Within SevenNet-0 (machine-learned potential), tetragonal PbSr₃Te₄ (space group P4/mmm) (remark: without LO-TO splitting) is found to have a highest Γ-point phonon frequency of 103 cm-1.
Cu2HgSiS4 (space group Pc) (+4.5% shear strain between [001] and [010]) was studied in DFT (r2SCAN) (remark: without LO-TO splitting), where its highest Γ-point phonon frequency equals 511 cm-1.
TaWB (space group Cmcm) was studied in hybrid DFT (HSE06) (remark: without LO-TO splitting), where its highest Γ-point phonon frequency equals 630 cm-1.
Within HISS+SOC, tetragonal HfScZr₂ (space group P4/mmm) (remark: without LO-TO splitting) is found to have a highest Γ-point phonon frequency of 197 cm-1.